First-principles data

gaseous Ti(OMe)3(SMe) was studied in PBE0-D3(BJ), where its minimum Ti-O distance from the central atom to a ligand equals 1.770 angstrom, its max. Ti-O bond length (central atom to ligand) equals 1.781 angstrom, its distance from the central Ti to the ligand S atom equals 2.310 angstrom, its IAO net atomic charge on the central titanium atom equals 1.38 e and its Bader charge of the central Ti atom equals 2.21 e. Within ωB97X-D3(BJ), gaseous Ti(OEt)4⁻ (doublet, anion of: tetraethoxotitanium) is found to have a distance from the Ti centre to the nearest ligand O atom of 1.909 angstrom, a maximum Ti–O distance (central atom to ligand) of 1.936 angstrom, a θ_min(O–Ti–O) of 103 deg and a widest O–Ti–O angle of 117 deg. Within ωB97X-D3(BJ), gaseous Ti(OiPr)4⁻ (doublet, anion of: tetraisopropoxotitanium (TTIP)) is found to have a distance from the Ti centre to the nearest ligand O atom of 1.903 angstrom, a maximum Ti–O distance (central atom to ligand) of 1.940 angstrom, a θ_min(O–Ti–O) of 102 deg and a widest O–Ti–O angle of 117 deg. gaseous Ti(OtBu)3 (name: tris(tert-butoxo)titanium) was studied in ωB97X-D3(BJ), where its distance from the Ti centre to the nearest ligand O atom equals 1.791 angstrom, its maximum Ti–O distance (central atom to ligand) equals 1.805 angstrom, its θ_min(O–Ti–O) equals 120 deg and its widest O–Ti–O angle equals 121 deg. Within PBE0-D3(BJ), gaseous Ti(OMe)4(OH2) is found to have a minimum Ti-O distance from the central atom to a ligand of 1.791 angstrom, a max. Ti-O bond length (central atom to ligand) of 2.386 angstrom, an IAO net atomic charge on the central titanium atom of 1.52 e and a Bader charge of the central Ti atom of 2.34 e.